Simulation summary

1. ordered W₀.₅Mo₀.₅S₁.₅Se₀.₅, substitutional In on the W site in a sheet, substitution level 1/6: HISS (remark: doubtful) calculated largest energy gap near the Fermi level 1.089 eV
2. NbW2MoS8 (P1), Cr substituting for W (site 1 of 2), 1 in 6: HSE06+D3(BJ) density of states within about 0.4 eV of the Fermi energy 0.212 states/eV per atom